First-principles data

As substituting for Si at the coincidence interface of Pnma NiSi(010) with two sheets of graphene (substituting on the most open Si site, one solute atom per 1.13 nm², matched at 4:21 surface cells, rotated by 12.6°, graphene strained by 2.4% and 1%) was studied in r2SCAN+rVV10 (remark: not checked against measurements; an idealized interface, with no sites tried inside the graphene), where its energy of the segregated solute minus that of the solute on a substitutional site in bulk NiSi equals -1.29 eV.

Within r2SCAN, Ru on the Ni site at the (101) twin boundary in MnP-type NiSi (Ni substitutional site, 1.8 Å off the boundary plane, 1 solute/1.01 nm²) (remark: not checked against measurements) is found to have an energy of the segregated solute minus that of the solute on a substitutional site in bulk NiSi of 0.21 eV.